Computed values

Calculations on B2 P1 Sb1 (#160) (+1.5% isotropic strain within the (0001) plane) with PET-OMat-S (machine-learned potential) yield a directionally averaged lattice thermal conductivity κL at 300 K of 111.7 W/m·K, a κ_lat ⊥ c at 300 K of 112.7 W/m·K, a c-axis lattice thermal conductivity at 300 K of 109.7 W/m·K and a κl,avg (300 K, no isotope scattering) of 124.6 W/m·K.